Calculations on Pd7AsP2 [I4/mmm, #139] with DFT (r2SCAN) yield a Pd 4d electron count per atom (filled states) of 9.2, a palladium 4d band centre (filled states only, Fermi level at zero) of -3.47 eV, an As 4s electron count per atom (filled states) of 1.8, an arsenic 4s band centre (filled states only, Fermi level at zero) of -11.02 eV, an As 4p electron count per atom (filled states) of 3.4 and an arsenic 4p band centre (filled states only, Fermi level at zero) of -4.30 eV.

Calculations on LaZn2Al [Amm2, #38] with DFT (r2SCAN) yield a minimum Zn–Zn interatomic distance of 2.51 angstrom, a minimum Al–Al interatomic distance of 2.60 angstrom, a closest Zn–Al contact distance of 2.62 angstrom, a closest La–Al contact distance of 3.11 angstrom and a closest La–Zn contact distance of 3.12 angstrom.